Computed values

Zr3VCo2 (Fmm2) by hybrid DFT (HSE06) → near-Fermi-level density of states (DOS, window half-width ≈ 0.4 eV) 0.783 states/eV per atom, ω$_{max}$(Γ) of the simulation cell 226.5 cm-1
Ag$_2$BiGaS$_4$ (I$\bar{4}$) by hybrid DFT (HSE06) (remark: doubtful: the cell is unstable against strain in DFT) → C$_{11}$ 62.36 GPa, C$_{12}$ 46.74 GPa, C$_{13}$ 48.24 GPa, C$_{33}$ 68.60 GPa, C$_{44}$ -7.31 GPa
PbFe$_2$S$_4$ (I4/m) by DFT (r2SCAN) → magnetic moment per atom 0.0 μ_B/atom
Cu2AlBS4 (I-4), -0.8% biaxial strain in the (001) plane by DFT (r2SCAN) (remark: without LO-TO splitting) → highest Γ-point phonon frequency 610 cm-1
CuAu$_3$Ag$_8$ (C2/m) by MACE-MPA-0 (machine-learned potential) → Debye characteristic temperature from elastic data 190.7 K
Cu$_3$SbS$_4$ (P$\bar{4}$3m), +2.4% uniaxial strain along [111], other dimensions held by DFT (r2SCAN) → near-Fermi-level density of states (DOS, window half-width ≈ 0.2 eV) 0.257 states/eV per atom, total energy per atom referenced to zero strain 4.203 meV/atom, σ$_{uniaxial}$ (tensile > 0) 2.870 GPa
CrMoNi$_8$ (P4/m) by BEEF-vdW → cell volume per atom 11 Å³/atom
LaScSe$_2$O$_2$ (Aea2) by MACE-MPA-0 (machine-learned potential) → formation energy -2.5 eV atom⁻¹